Computed values

TiMoCo6 (P4/mmm), P4/mmm order with 67% unlike pairs | DFT-PBEsol | density of states within about 0.4 eV of the Fermi energy: 1.058 states/eV per atom | ΔE relative to the Fm3̄m configuration: -5.047 meV/atom
O₇PRh₃ (R3m), lattice parameters set to Co₃PO₇ values | hybrid DFT (HSE06) | density of states within about 0.4 eV of the Fermi energy: 0.199 states/eV per atom
Cr₄InTe₈ (F4̄3m), all spins aligned parallel | DFT (r2SCAN) | density of states within about 0.4 eV of the Fermi energy: 0.308 states/eV per atom | electron spin polarization in an energy window around E_F: 39.44 % | largest local spin magnetic moment μ_spin: 3.020 Bohr magnetons
Au7In2Ga2 (C2/m), -1.5% biaxial strain in the (001) plane | MGGAC | density of states within about 0.4 eV of the Fermi energy: 0.286 states/eV per atom
MgPtSi (Pnma) | DFT-PBEsol | density of states within about 0.4 eV of the Fermi energy: 0.302 states/eV per atom
Mn₅Pt (Cmmm) | DFT-PBEsol | density of states within about 0.4 eV of the Fermi energy: 0.998 states/eV per atom | Hill shear modulus: 141.8 GPa | modulus of elasticity (Hill average): 338.6 GPa | ω_max(Γ) of the simulation cell: 269.4 1/cm | largest local spin magnetic moment μ_spin: 2.527 Bohr magnetons | Poisson's ratio ν_H in the Hill approximation: 0.194
SiY₃ (Pm3̄m) | mBEEF | density of states within about 0.4 eV of the Fermi energy: 1.178 states/eV per atom
GeNiZr (Pnma), +1% [100] uniaxial strain | DFT (r2SCAN) | density of states within about 0.4 eV of the Fermi energy: 0.424 states/eV per atom | E_strain: 0.989 meV/atom | tension-positive uniaxial stress: 2.112 GPa